Calculated properties

[vdW-DF-C09] SnLiSb (space group P3m1) (remark: doubtful: it relaxed to a cell whose proportions differ from the given one's by over 8%): mean atomic volume = 26 Å³/atom
[GGA-PBEsol] CrZnSn2O6 (space group R3): mean atomic volume = 11 Å³/atom
[GGA-PBEsol] BeRbCl3 (space group Cmc21): mean atomic volume = 27 Å³/atom
[rVV10] GeTe2 (germanium ditelluride) (space group P21/c), at 3 GPa: mean atomic volume = 30 Å³/atom